Within DFT-r2SCAN, diffusion of Cl atoms along the Σ5 (210) symmetric tilt grain boundary ([001] tilt axis) in bcc Mo (remark: this method missed its lab check; may depend on the cell's width) is found to have an E(Cl_Mo + V_Mo pair) − E(most stable Cl state there) of 0.77 eV.